Calculated properties

crystal; symmetry; system; theory; remark; result
gaseous LaEt2(OH); -; name: diethyl(hydroxo)lanthanum; binary-encounter-Bethe (BEB) theory on Hartree-Fock orbitals with an ωB97M-V threshold; not checked against measurements; "maximum total EI cross section 19.5 Å²; E(σ_max) for electron-impact ionization 72 eV"
Ba,Ta-codoped polar orthorhombic HfO2 (Pca2₁) with 3.12% Ba and 6.25% Ta on the cation sites; -; stress-free, one Hf29Ta2BaO64 SQS, most favourable unconstrained ferroelectric reversal path identified in a cell of 32 f.u.; r2SCAN+rVV10; -; "transition-state volume per cation 33.47 Å³; calculated energy gap (at the transition state) 4.05 eV"
amorphous Ga-Zn oxide (Ga:Zn = 5:1); -; Zn atom (bonded to 4 O at 1.90 to 2.09 Å), defect-free, quenched sample 6; r2SCAN; "such values missed their lab check; a learned potential made the glass"; "⁶⁷Zn C_Q 18.9 MHz; quadrupole asymmetry parameter η 0.70"
Au; Fm-3m; Al_{Au} defect; RPBE on r2SCAN geometries; not checked against measurements; solution energy of Al relative to bulk Al -0.75 eV